Simulation summary

| Compound | Space group | System | Method | Remark | Result |
|---|---|---|---|---|---|
| SnGeO4 | Pmmm | +4.5% uniaxial strain along [100] | HSE06 hybrid DFT | - | maximum first-shell bond length around tin 2.070 angstrom; average transverse strain -1.566 % |
| NaSnBr3 | Cmc21 | - | r²SCAN+rVV10 | - | maximum first-shell bond length around tin 3.285 angstrom |
| ordered Sn0.2Ge0.8 | Imma | under biaxial strain of +2.4% in the (100) plane | r2SCAN meta-GGA | - | maximum first-shell bond length around tin 2.654 angstrom; out-of-plane strain normal to (100) -1.168 % |
| Cu2ZnSnS3Se | P1 | - | r2SCAN meta-GGA | - | maximum first-shell bond length around tin 2.546 angstrom |
| ordered Si0.5Sn0.5 | Cm | pressure: 6 GPa | r2SCAN meta-GGA | - | maximum first-shell bond length around tin 2.749 angstrom; (V − V_0)/V_0 -7.648 % |
| HfSn2 | Cmcm | under biaxial strain of -2.25% in the (001) plane | r2SCAN meta-GGA | - | maximum first-shell bond length around tin 3.551 angstrom; out-of-plane strain normal to (001) 2.209 % |
| SnSi7 | Pmm2 | at 1.5 GPa | r2SCAN meta-GGA | - | maximum first-shell bond length around tin 2.554 angstrom; (V − V_0)/V_0 -1.642 % |
| Mg2Sn2Se3Te | Cm | under biaxial strain of -2% in the (100) plane | r2SCAN meta-GGA | - | maximum first-shell bond length around tin 3.113 angstrom; out-of-plane strain normal to (100) 1.512 % |
| IrSnTe4 | C2/m | +1.5% [001] uniaxial strain | r2SCAN meta-GGA | - | maximum first-shell bond length around tin 2.974 angstrom; average transverse strain -0.485 % |
| SnPbGe2 | Pmc21 | under biaxial strain of -1.6% in the (001) plane | r2SCAN meta-GGA | - | maximum first-shell bond length around tin 2.663 angstrom; out-of-plane strain normal to (001) 0.671 % |
| ε-Cu3Sn | Pmmn | - | r2SCAN meta-GGA | - | maximum first-shell bond length around tin 2.760 angstrom |
| α-SnS | Pnma | +2% biaxial strain in the (100) plane | r2SCAN meta-GGA | - | maximum first-shell bond length around tin 2.656 angstrom; out-of-plane strain normal to (100) -1.463 % |
| IrSnSe4 | C2/m | under biaxial strain of +1.6% in the (100) plane | r²SCAN+D3(BJ) | - | maximum first-shell bond length around tin 2.739 angstrom; out-of-plane strain normal to (100) -1.079 % |
| Ca2SnSe2S | Imm2 | under biaxial strain of +2.25% in the (001) plane | r2SCAN meta-GGA | - | maximum first-shell bond length around tin 3.039 angstrom; out-of-plane strain normal to (001) -1.425 % |
| SnGeSTe | Pm | under biaxial strain of +0.5% in the (100) plane | GGA-PBEsol | - | maximum first-shell bond length around tin 3.220 angstrom; out-of-plane strain normal to (100) -0.406 % |
| SnSi2 | Imma | under biaxial strain of -2.25% in the (001) plane | r2SCAN meta-GGA | - | maximum first-shell bond length around tin 2.756 angstrom; out-of-plane strain normal to (001) 1.989 % |
| SnBr2 | C2/m | pressure: 8 GPa | r²SCAN+rVV10 | - | maximum first-shell bond length around tin 2.916 angstrom; (V − V_0)/V_0 -18.33 % |
| SnPtS3Se | Cm | +2% [001] uniaxial strain | r²SCAN+D3(BJ) | - | maximum first-shell bond length around tin 2.668 angstrom; average transverse strain -0.718 % |
| ordered PbGe0.5Sn0.5 | Pmm2 | - | r2SCAN meta-GGA | - | maximum first-shell bond length around tin 2.888 angstrom |
| Sn2PtS3Se3 | Cm | under biaxial strain of +1% in the (001) plane | r²SCAN+rVV10 | - | maximum first-shell bond length around tin 2.700 angstrom; out-of-plane strain normal to (001) -1.254 % |
| CdPb3Sn2S6 | Pm | pressure: 3 GPa | GGA-PBEsol | - | maximum first-shell bond length around tin 2.937 angstrom; (V − V_0)/V_0 -4.834 % |
| MgSnO3 | P21/m | -0.8% [010] uniaxial strain | HSE06 hybrid DFT | - | maximum first-shell bond length around tin 2.162 angstrom; average transverse strain 0.218 % |
| CdSnS2 | C2/m | under biaxial strain of -2.4% in the (001) plane | r2SCAN meta-GGA | - | maximum first-shell bond length around tin 2.934 angstrom; out-of-plane strain normal to (001) 2.287 % |
| ordered Sn0.6Ge0.4 | Imm2 | - | r2SCAN meta-GGA | - | maximum first-shell bond length around tin 2.798 angstrom |
| SnTaNbO6 | Cm | - | HSE06 hybrid DFT | doubtful: two programs disagree under PBEsol | maximum first-shell bond length around tin 3.014 angstrom |
| SnPb4SeTe4 | C2/m | +1% uniaxial strain along [001] | HSE06 hybrid DFT | - | maximum first-shell bond length around tin 3.178 angstrom; average transverse strain -0.318 % |
| ZnCdSn3O8 | Cm | +1% uniaxial strain along [010] | r2SCAN meta-GGA | - | maximum first-shell bond length around tin 2.119 angstrom; average transverse strain -0.275 % |
| BaSnZnSb2 | Cmc21 | pressure: 1 GPa | r2SCAN meta-GGA | - | maximum first-shell bond length around tin 2.986 angstrom; (V − V_0)/V_0 -2.746 % |
| monoclinic Cu2SnS3 | - | pressure: 6 GPa | GGA-PBEsol | - | maximum first-shell bond length around tin 2.470 angstrom; (V − V_0)/V_0 -6.314 % |
| PbSi3C3Sn | Pm | under biaxial strain of +2% in the (001) plane | r2SCAN meta-GGA | - | maximum first-shell bond length around tin 2.554 angstrom; out-of-plane strain normal to (001) -1.186 % |
| AlSn3Cu2 | Fmm2 | -3.6% [010] uniaxial strain | r2SCAN meta-GGA | - | maximum first-shell bond length around tin 3.528 angstrom; average transverse strain 1.371 % |
| Sn2O3 | P21/c | under biaxial strain of -0.75% in the (001) plane | r2SCAN meta-GGA | - | maximum first-shell bond length around tin 2.225 angstrom; out-of-plane strain normal to (001) 0.576 % |